First-principles data

With DFT (PBEsol), we obtain for SiWO5 (space group Pm) an average volume per atom of 13.5 Å3/atom.
With DFT (PBEsol), we obtain for MgHgBa2O4 (space group P4/mmm) a crystal density of 6.404 g/cm³, a nearest-neighbor distance averaged over all atoms of 2.172 angstrom, a lattice constant a of 4.038 angstrom, a cell parameter along the c axis of 8.959 angstrom and an average of the 4 shortest interatomic distances from the Mg site of 2.019 angstrom.
Calculations on SnGe9 (space group R3m) (under uniaxial strain of -3.6% in the [1-100] direction) with DFT (PBE) (remark: doubtful: the k-mesh, or the interpolation on it, may be too coarse) yield a density of states within about 0.2 eV of the Fermi energy of 0.056 states/eV per atom.
Calculations on FeNi3 (space group Fm-3m) with DFT (PBE) (remark: doubtful: it includes the strain energy of another functional's geometry) yield a relative total energy (R-3m phase taken as zero) of 35.39 meV atom⁻¹.